DFT results

NbMnGe (space group I4/mmm, #139) / DFT-r2SCAN / formation energy: -0.39 eV/atom
HfZr2NiRh2Al3 (space group Amm2, #38) / DFT-r2SCAN / electrons per atom (filled shells, Hf 5d): 2.9 / band centre from the Fermi level (filled shells, Hf 5d): -2.66 eV / electrons per atom (filled shells, Zr 4d): 3.0 / band centre from the Fermi level (filled shells, Zr 4d): -2.49 eV / electrons per atom (filled shells, Ni 3d): 8.9 / band centre from the Fermi level (filled shells, Ni 3d): -2.30 eV
Li2CeYSe4 (space group P2/m, #10) / DFT-HSE06 / calculated band gap: 2.38 eV
La2Mg3Zn (space group R-3m) / DFT-r2SCAN / interband ε2 (3 eV): 7.4 / interband ε2 (5 eV): 4.8
Mg2RhPt (space group P4/mmm, #123) / DFT-r2SCAN / electrons per atom (filled shells, Rh 4d): 8.9 / band centre from the Fermi level (filled shells, Rh 4d): -1.77 eV / electrons per atom (filled shells, Pt 5d): 9.4 / band centre from the Fermi level (filled shells, Pt 5d): -3.15 eV
EuCo2P2 (space group I4/mmm, #139) / DFT-r2SCAN / reflectance (450 nm): 39 % / reflectance (550 nm): 48 % / reflectance (633 nm): 47 % / reflectance (650 nm): 47 %
C10H9NO2Se (space group P-1, #2) / r²SCAN+rVV10 / mean Bader charge (C): 0.25 e / mean Bader charge (H): 0.06 e / mean Bader charge (O): -1.21 e / mean Bader charge (N): -1.26 e / mean Bader charge (Se): 0.65 e
C19H18OS (space group P-1) / r²SCAN+rVV10 / mean Bader basin volume (C): 10.3 Å³ / mean Bader basin volume (H): 6.6 Å³ / mean Bader basin volume (O): 13.7 Å³ / mean Bader basin volume (S): 25.7 Å³
La6Ru2In (space group C2/m, #12) / DFT-r2SCAN / interband ε2 (3 eV): 14 / interband ε2 (5 eV): 6.6
VRuRh6 (space group P4/mmm, #123) / DFT-r2SCAN / states at the Fermi level per eV per atom of its element (V 3d): 1.04 / states at the Fermi level per eV per atom of its element (Ru 4d): 1.30 / states at the Fermi level per eV per atom of its element (Rh 4d): 0.74
Pt3Zn8 (space group C2/m) / DFT-r2SCAN / formation energy: -0.46 eV/atom
vanadium tetrachloride (space group P-1, #2) / r²SCAN+U+rVV10 shifted to the HSE06 gap / refractive index at 589 nm (at 30° from c): 1.99 / refractive index at 589 nm (at 37° from b): 2.02 / refractive index at 589 nm (at 41° from a): 2.08